Computed values

potassium gold selenide KAuSe (Cmcm, orthorhombic), (010) face, film 12.2 angstroms in thickness
functional: HSE
mean distance to the nearest neighbour: 2.728 Å
distance between the film's outermost nuclei: 11.60 Å
shortest distance between two atoms: 2.424 Å